Calculated properties

With r2SCAN meta-GGA, we obtain for Cs2Ca3(SO4)4 (P21/c) a hydrostatic bulk modulus of 31.3 GPa.
Calculations on CaBi$_{2}$(O$_{2}$)(PO$_{4}$)$_{2}$ (Fdd2, no. 43) with r2SCAN meta-GGA yield a hydrostatic bulk modulus of 77.8 GPa.
With r2SCAN meta-GGA, we obtain for cobalt tin germanide (Co$_{3}$Sn$_{5}$Ge) (C2/m, no. 12) a hydrostatic bulk modulus of 84.7 GPa.
Calculations on Sr$_{7}$Zr(BO$_{3}$)$_{6}$ (R$\bar{3}$, no. 148) with r2SCAN meta-GGA yield a hydrostatic bulk modulus of 45.0 GPa.
Calculations on orthorhombic Cu$_{8}$SiS$_{6}$ with r2SCAN meta-GGA yield a hydrostatic bulk modulus of 80.1 GPa.
Calculations on silver zinc iridium fluoride (AgZnIrF$_{6}$) (P$\bar{3}$1c, no. 163) with r2SCAN meta-GGA yield a hydrostatic bulk modulus of 47.4 GPa.
With r2SCAN meta-GGA, we obtain for Ta$_{2}$VRu$_{3}$ intermetallic (Pmma, no. 51) a hydrostatic bulk modulus of 264 GPa.
Calculations on Ag$_{2}$GeS$_{3}$ (Cc, no. 9) with r2SCAN meta-GGA yield a hydrostatic bulk modulus of 54.4 GPa.
Calculations on strontium hafnium oxide (SrHf$_{7}$O$_{15}$) (P$\bar{1}$, no. 2) with r2SCAN meta-GGA yield a hydrostatic bulk modulus of 159 GPa.
Calculations on Y$_{8}$Ge$_{5}$As (I$\bar{4}$, no. 82) with r2SCAN meta-GGA yield a hydrostatic bulk modulus of 72.3 GPa.
With r2SCAN meta-GGA, we obtain for YNi$_{4}$Au$_{8}$ intermetallic (I4/mmm, no. 139) a hydrostatic bulk modulus of 139 GPa.
With r2SCAN meta-GGA, we obtain for Pb8Zr5Ti3O24 (Pm) a hydrostatic bulk modulus of 109 GPa.
Calculations on barium zinc germanide (Ba$_{2}$Zn$_{2}$Ge) (C2/m, no. 12) with r2SCAN meta-GGA yield a hydrostatic bulk modulus of 29.2 GPa.
Calculations on hafnium zirconium titanium oxide (HfZr$_{2}$TiO) (P4/mmm, no. 123) with r2SCAN meta-GGA yield a hydrostatic bulk modulus of 139 GPa.
With r2SCAN meta-GGA, we obtain for Y2TiRuSi2 (P-4m2) a hydrostatic bulk modulus of 105 GPa.
Calculations on BaZrSe3 (Pnma) with r²SCAN+rVV10 yield a hydrostatic bulk modulus of 49.6 GPa.
With r2SCAN meta-GGA, we obtain for tantalum vanadium boride (Ta$_{2}$VB$_{6}$) (P6/mmm, no. 191) a hydrostatic bulk modulus of 276 GPa.
Calculations on Y$_{5}$Rh$_{4}$Ir intermetallic (P4/mmm, no. 123) with r2SCAN meta-GGA yield a hydrostatic bulk modulus of 120 GPa.
Calculations on Sr$_{2}$NF (Fd$\bar{3}$m, no. 227) with r2SCAN meta-GGA yield a hydrostatic bulk modulus of 62.0 GPa.
With r2SCAN meta-GGA, we obtain for lanthanum rhodium palladium phosphide (La$_{2}$Rh$_{3}$PdP$_{4}$) (P$\bar{4}$m2, no. 115) a hydrostatic bulk modulus of 153 GPa.
With r2SCAN meta-GGA, we obtain for thallium platinum oxide (TlPt$_{3}$O$_{4}$) (Fm$\bar{3}$m, no. 225) a hydrostatic bulk modulus of 180 GPa.
With r2SCAN meta-GGA, we obtain for Zr(PO$_{4}$)F (C2/c, no. 15) a hydrostatic bulk modulus of 34.2 GPa.
With r2SCAN meta-GGA, we obtain for RhPt2 (P-3m1) a hydrostatic bulk modulus of 237 GPa.
With r2SCAN meta-GGA, we obtain for Ba2TiGe2O8 (P4bm) a hydrostatic bulk modulus of 72.7 GPa.